Computed values

low-density amorphous InGaZnO4 (5.24 g/cm³), O atom (bonded to 2 In and 2 Zn at 1.98 to 2.27 Å), defect-free quenched configuration #8 by r2SCAN with semicore states (remark: such values missed their lab check; a learned potential made the glass) => ¹⁷O quadrupolar coupling constant C_Q -1.74 MHz